First-principles data

CdBr3 (C2) / HSE06 / theoretical smallest direct gap 3.581 eV / hole mass (harmonic mean over directions) 1.877 m_e
CdPb3Se4 (I4/mmm) / GW (G₀W₀@r²SCAN) / theoretical smallest direct gap 0.856 eV / median energy of the optical transitions 3.206 eV
zinc-blende magnesium selenide (F-43m), [001]–[110] shear strain: +3.38% / HSE06 / theoretical smallest direct gap 3.487 eV / hole mass (harmonic mean over directions) 0.561 m_e / energy relative to the unstrained cell 2.397 meV/atom / shear stress 0.862 GPa; vs measured: unstrained MgSe (zinc blende, F-43m): band gap 4.05 eV (300 K)
In2B3P4Sb (Cm) / r²SCAN (remark: doubtful: the gap is so narrow that the bands may be crossed or inverted) / theoretical smallest direct gap 0.639 eV
CsIF6 (cesium hexafluoroiodate(V)) (R-3m) / HSEsol / theoretical smallest direct gap 5.220 eV / median energy of the optical transitions 9.595 eV
C4H4I2 (P-1) / GW (G₀W₀@r²SCAN) / theoretical smallest direct gap 5.112 eV
C4H4I2HgN2 (C2/c) / DD-r²SCANH+SOC / theoretical smallest direct gap 3.328 eV
ZnSr2O3 (P-3m1) / HSE06 / theoretical smallest direct gap 4.094 eV
SnZrSr2O6 (Pmm2) / HISS / theoretical smallest direct gap 6.565 eV
C2H9N4O4P (Cc), at 2 GPa / revPBE0 / theoretical smallest direct gap 7.319 eV
MgCd3Te4 (I-42m), -1.5% biaxial strain in the (110) plane / PBEsol+D3(BJ) / theoretical smallest direct gap 1.080 eV
AgK2Cs3Sb2 (R-3m), -3.6% biaxial strain in (10-10), no Poisson relaxation / GW (G₀W₀@r²SCAN) / theoretical smallest direct gap 2.440 eV
cubic double perovskite ZnUBa2O6 / PBEsol+SOC / theoretical smallest direct gap 1.430 eV
Zn2Cd3MgSe6 (Cm), -1.5% biaxial strain in (001), no Poisson relaxation / sX-LDA / theoretical smallest direct gap 1.772 eV
InCd2LiSe4 (I-42m), +3% biaxial strain parallel to (001) / PBE0 / theoretical smallest direct gap 2.572 eV
Hg3ZnTeSe3 (Cm) / HSE06 / theoretical smallest direct gap 0.237 eV